Simulation summary

N$_4$NaTi$_3$(0001) surface (R-3m, #166), alternative slab cut by r²SCAN -> specific surface energy 1.64 J/m2
O$_5$PdRuY (P2$_1$/c, #14) by HSE -> formation energy -1.66 eV atom⁻¹
In$_2$NbO$_5$ (Pc, #7) by r²SCAN -> ρ$_{calc}$ 6.12 g/cm3, energy above the convex hull of competing phases 39 meV/atom
BaC$_2$W (I4/mmm, #139) by r2SCAN+rVV10 -> formation energy 0.12 eV atom⁻¹
Mn$_3$N$_2$Ni$_3$ (C2, #5) by LDA -> spin-spiral rotation angle per unit length (generalized Bloch theorem) 288 ° per nm
CdNaP(10-12) surface (P6$_3$/mmc, #194) by r²SCAN (remark: perhaps lowered by a distortion) -> specific surface energy 0.41 J/m2
Fe$_2$GeSiY (I4mm, #107) by r²SCAN -> shear modulus G 67 GPa, Young's modulus (Y) 169 GPa
AgAlTe$_2$ (I-42d, #122) by r2SCAN's harmonic phonons, and in part a learned potential's expansion of a structure that it relaxed and DFT didn't -> ΔE$_g$(ZPR) with r²SCAN phonons -58 meV, zero-point plus thermal band-gap renormalisation at room temperature (r²SCAN phonons) -119 meV, band gap temperature coefficient near 300 K (r2SCAN phonons) -0.308 meV/K
Ir$_2$O$_6$Ti (P4$_2$/mnm, #136) by r²SCAN -> net spin moment 0.00 μ_B/atom
F$_7$RuXe (P2$_1$/c, #14) by r2SCAN+rVV10 -> formation energy -1.53 eV atom⁻¹
Hf9Zn7 (Pm-3m), (100) surface by r²SCAN -> specific surface energy 1.94 J/m2
Ba$_3$Bi$_4$Cs$_2$(121) surface (Pnma, #62) by r2SCAN+rVV10 -> specific surface energy 0.47 J/m2
Ti2NiB3 (Pmmm) by r²SCAN -> formation energy -0.92 eV atom⁻¹
MgSc$_3$Si (Cmce, #64) by r²SCAN (remark: the magnetic order is undecided) -> largest atomic magnetic moment 0.38 μ_B, magnetization 0.00 T, Fermi-level spin polarization magnitude 0.00 %, energy change from FM to the most stable non-FM ordering -1 meV per magnetic atom
CoNi$_2$O$_3$ (P6$_3$/mmc, #194) by r2SCAN+U -> net spin moment 0.00 μ_B/atom
Ge$_2$O$_6$Ti (Pnnm, #58) by r2SCAN+U -> formation energy -2.37 eV atom⁻¹
Ba4CuInBi4 (Amm2) by r²SCAN -> cell volume per atom 39.1 Å³/atom
Pb$_3$Se$_4$ (I2$_1$2$_1$2$_1$, #24) by r2SCAN+rVV10 -> formation energy -0.41 eV atom⁻¹
Co$_4$Fe$_3$Si (P4/mbm, #127) by r²SCAN -> net spin moment 1.95 μ_B/atom
CaAgSe2 (R-3m) by r²SCAN -> formation energy -1.12 eV atom⁻¹
Ge$_3$Pd$_4$Te$_5$ (R3, #146) by r2SCAN+rVV10 -> net spin moment 0.00 μ_B/atom
As$_4$CoMn$_4$Ni$_3$ (P-43m, #215) by r²SCAN -> largest atomic magnetic moment 3.67 μ_B, magnetization 1.00 T, Fermi-level spin polarization magnitude 84 %, energy change from FM to the most stable non-FM ordering 119 meV per magnetic atom
Co$_2$Nb (P4/mmm, #123), j: 0.44, double counting: fixed, bands: r2scan, kelvin: 600 by r2SCAN+DMFT at 600 K with J = 0.44 eV and a fixed double counting -> percentage of magnetic-ion-derived states at the poorer edge of the DMFT gap E$_g$, reported as 0 if E$_g$ is zero or set by a wide band 0.00 %
As$_{14}$Cs$_{10}$I$_2$MoO$_3$S(101) surface (P1, #1) by r2SCAN+rVV10 (remark: perhaps lowered by a distortion) -> specific surface energy 0.18 J/m2